Compound & Symmetry & System & Theory & MLIP-BTE fraction of phonon thermal conductivity arising from intermode tunneling at 300 K [%] & Four-phonon scattering rate normalized to the total rate for heat-carrying phonons at 300 K (BTE with MLP force constants) [%] & MLIP-BTE mean free path Λ$_{50}$ at 50% thermal conductivity accumulation at 300 K [nm] \\
\hline
MgCd$_{2}$TeO$_{6}$ & P2$_{1}$/c & temperature: 300 & Boltzmann equation in PET-MAD, on a structure that the potential relaxed and DFT didn't & 10 & 9 & 35.0 \\
BaB$_{2}$S$_{4}$ & I422 & temperature: 300 & Boltzmann equation in PET-MAD, on a structure that the potential relaxed and DFT didn't & 3 & 10 & 24.1 \\
potassium calcium trifluoride & Cmcm & temperature: 300 & Boltzmann equation in PET-MAD, on a structure that the potential relaxed and DFT didn't & 14 & 18 & 3.8 \\
MgScBO4 & P21/m & temperature: 300 & Boltzmann equation in PET-MAD, on a structure that the potential relaxed and DFT didn't & 9 & 13 & 9.4 \\
RbSrBiO$_{3}$ & P6$_{3}$ & temperature: 300 & Boltzmann equation in PET-MAD, on a structure that the potential relaxed and DFT didn't & 22 & 21 & 5.7 \\
disilicon dinitride oxide & Pbcn & temperature: 300 & Boltzmann equation in PET-MAD, on a structure that the potential relaxed and DFT didn't & 1 & 6 & 168.8 \\
strontium dibromide & Fm-3m & temperature: 300 & Boltzmann equation in PET-MAD, on a structure that the potential relaxed and DFT didn't & 11 & 11 & 8.0 \\
RbKSe$_{3}$ & Cmc2$_{1}$ & temperature: 300 & Boltzmann equation in PET-MAD, on a structure that the potential relaxed and DFT didn't & 20 & 12 & 8.5 \\
ZnBrCl & Pna21 & temperature: 300 & Boltzmann equation in PET-MAD, on a structure that the potential relaxed and DFT didn't & 13 & 24 & 11.7 \\
Na4Be4AsP3 & P-6m2 & temperature: 300 & Boltzmann equation in PET-MAD, on a structure that the potential relaxed and DFT didn't & 1 & 20 & 20.4 \\
SmThN$_{2}$I & P3m1 & temperature: 300 & Boltzmann equation in PET-OMat, on a structure that the potential relaxed and DFT didn't & 1 & 17 & 30.3 \\
YAcBr$_{6}$ & P-6 & temperature: 300 & Boltzmann equation in PET-MAD, on a structure that the potential relaxed and DFT didn't & 21 & 6 & 11.5 \\